Calculated properties

We ran r2SCAN+rVV10 on a short-circuited Mo(110)/Hf$_{0.5}$Zr$_{0.5}$O$_{2}$(001)/Mo(110) capacitor with a polar Pca2_1 film (8 cation planes thick, ordered alloy, at -2% biaxial strain, bcc Mo strained to fit the film, abrupt single-domain model, polarization counted from cubic fluorite, planes counted from the interface that the polarization points away from) (remark: not checked against measurements) and found that its average Bader charge of the cations in cation plane 7 is 2.66 e and its average Bader charge of the cations in cation plane 8 is 2.29 e. We ran r2SCAN+rVV10 on the Cr(001)/P4mm-BaTiO$_{3}$(001)/Cr(001) junction in short circuit (17 cation planes thick, ending in BaO, bcc Cr strained to fit the film, abrupt single-domain model, polarity named as it started, planes counted from the interface that the polarization points away from) (remark: not checked against measurements; the film lost most of its polarization as it relaxed) and found that its average Bader charge of the cations in cation plane 7 is 1.56 e, its average Bader charge of the cations in cation plane 8 is 2.26 e, its average Bader charge of the cations in cation plane 9 is 1.55 e, its average Bader charge of the cations in cation plane 10 is 2.25 e, its average Bader charge of the cations in cation plane 11 is 1.55 e and its average Bader charge of the cations in cation plane 12 is 2.25 e.